DFT results

According to r2SCAN, In2TiZr (P4/mmm, #123) has a formation energy per atom of -0.3 eV/atom. At the r²SCAN+rVV10 level, Li3LuI6 (C2) shows a formation energy per atom of -1.4 eV/atom. At the r²SCAN+U level, Na2Ni(SeO4)2·2H2O (P-1, #2) shows a formation energy per atom of -1.3 eV/atom. At the r²SCAN+U level, F6FePb (R-3, #148) shows a formation energy per atom of -2.4 eV/atom. According to r2SCAN, V2Os3Si (I4/mmm) has a formation energy per atom of -0.4 eV/atom. At the r²SCAN+rVV10 level, K3S4Ti (C2/m, #12) shows a formation energy per atom of -1.3 eV/atom. At the PBE level, θ-Al2O3 shows a formation energy per atom of -3.0 eV/atom. In the lab, Al2O3 (phase not stated) shows a formation enthalpy of -1676 kJ/mol (298.15 K). According to r²SCAN+D4, Br4ClSb (P-1, #2) has a formation energy per atom of -0.5 eV/atom. At the PBE level, Be2OsPt (Fm-3m, #225) shows a formation energy per atom of -0.3 eV/atom. At the r²SCANh level, O3RaTi (R-3, #148) shows a formation energy per atom of -3.2 eV/atom. At the r2SCAN level, CsPbSn (P1) shows a formation energy per atom of -0.3 eV/atom. At the PBE level, Pa2RhSb4 (P-4m2, #115) shows a formation energy per atom of -0.6 eV/atom. At the PBE level, tetragonal BMo2 (I4/mcm, #140) shows a formation energy per atom of -0.3 eV/atom. As measured, BMo2 (I4/mcm) has a formation enthalpy of -25.5 kcal/mol, or -0.369 eV/atom (298 K). At the PBE level, H3O3Y (P6_3/m, #176) shows a formation energy per atom of -1.9 eV/atom. When it is measured, the formation enthalpy is -337.6 kcal/mol, or -2.091 eV/atom (298 K). At the PBE level, spinel CoFe2O4 (Fd-3m) shows a formation energy per atom of -1.1 eV/atom. In the lab, CoFe2O4 (Fd-3m) shows a formation enthalpy of -1088.7 kJ/mol, or -1.6119 eV/atom (cubic, 298 K). According to r2SCAN, NiZr4S8 (P3m1) has a formation energy per atom of -1.6 eV/atom.